We ran DD-PBE0 + transition-state theory with r²SCAN prefactors on H interstitial in amorphous In-Ge-O (In:Ge = 5:1) (remark: a learned potential made the glass; the activation energy is too high, to judge by measurements on In-Ga-Zn oxides) and found that its standard deviation across samples of the Arrhenius activation energy of defect diffusion, charge state +1, 100 to 400 °C is 0.19 eV.